Computed values

crystal  symmetry  system  theory  result
WMoSe₂Te₂  P3m1, #156  tantalum substitutional on tungsten, on 1 of 4 sublattice sites  rev-vdW-DF2  unit-cell parameter a 3.446 angstrom; lattice parameter c 13.37 angstrom; mean distance between the dopant and its 6 nearest neighbours 2.672 angstrom; volume change per atom 0.381 %
Al₂Pd₃  I4/mmm, #139  neutral vacancy on the aluminum sublattice, 25-atom host supercell  PBE  density of states within about 0.4 eV of the Fermi energy 0.383 states/eV per atom